First-principles data

clean (-111) face of HfO2 in the monoclinic phase, surface Hf atom (bonded to 6 O, and to O of the adsorbate; 1.4 Å below the adsorbate-free surface's top heavy atom; one of 2 alike) beside reacted acetic acid (split into C2H3O2 (on Hf) and H (on O)), areal coverage of 0.76 per square nanometer; r2SCAN ΔSCF on r2SCAN+rVV10 geometries (remark: its lab check passed, but had no case like this; its calibration, in a metal, may not carry over; other products may be lower; less sure for a transition metal in a compound); core-level Hf 4f7/2 binding energy (from the vacuum level of the adsorbate-free surface, calibrated to one measured line): 21.56 eV